crystal, space group, system, theory, remark, surface formation energy [J/m^2]
LaNiCuAl2 (100) surface, P4/nmm, film 10.6 angstroms in thickness, r2SCAN, -, 1.3
Cd2HgTe3 (100) surface, Pmn21, film 4.6 angstroms in thickness, PBEsol, -, 0.2
Rb4Au2O (010) surface, C2/m, film 4.3 angstroms in thickness, HISS+SOC, doubtful: it includes the strain energy of another functional's geometry, 0.1
NaMg2InSe4 (100) surface, I-42m, film 15.6 angstroms in thickness, r2SCAN, -, 0.6
Pd3Ag2Sn, P2/m, "(001) surface, 6.9 Å film", PBEsol, -, 1.1
Ti2Se3, R-3c, "(10-11) surface, 5.2 Å film", PBEsol, -, 0.6
SrSn2Se3 (10-10) surface, P-3m1, film 11.1 angstroms in thickness, WC, doubtful: it includes the strain energy of another functional's geometry, 0.5
CoAgAl2, I-4m2, "(100) surface, 7.3 Å film", r2SCAN+rVV10, -, 1.9
GaAl2PAs2 (001) surface, Immm, film 17.0 angstroms in thickness, PET-OMAD-S (machine-learned potential), -, 0.8
Si2CGe, C2, "(100) surface, 12.0 Å film", rMS-RPBEl, doubtful: it includes the strain energy of another functional's geometry, 1.0
InGa2AlSe6 (001) surface, C2/c, film 13.0 angstroms in thickness, r2SCAN, -, 0.3
SrZnCl4, I41/a, "(001) surface, 14.3 Å film", PBEsol, -, 0.2
MnCo (100) surface, Pmma, film 9.7 angstroms in thickness, MEAM (force field), -, 1.6
V3C (100) surface, Pnma, film 8.2 angstroms in thickness, SOGGA, doubtful: it includes the strain energy of another functional's geometry, 3.8
Fe2CoNi3 (100) surface, Cmmm, film 6.9 angstroms in thickness, HSE06, doubtful: it includes the strain energy of another functional's geometry, 2.2
Y2Se3 (001) surface, Fddd, film 18.1 angstroms in thickness, PBEsol, -, 0.5